Calculated properties

| Formula | System | Method | Remark | Shortest bond from adsorbate B to surface O [Å] |
|---|---|---|---|---|
| BCl3 adsorbed on Pt(111)-(2×2)-O with 0.25 ML O in fcc hollows | adsorbed without dissociation, 0.94/nm² | rev-vdW-DF2 | partly dissociated, with a bond stretched by over 18%; a bond of the surface opens | 1.34 |